DFT results

[r2SCAN meta-GGA] Li4TiO4 (lithium orthotitanate) (Cmcm): F_vib(50 K) = 78 meV atom⁻¹, F_vib(100 K) = 78 meV atom⁻¹, F_vib(200 K) = 73 meV atom⁻¹, F_vib(298 K) = 61 meV atom⁻¹, F_vib(600 K) = -7 meV atom⁻¹, F_vib(1000 K) = -153 meV atom⁻¹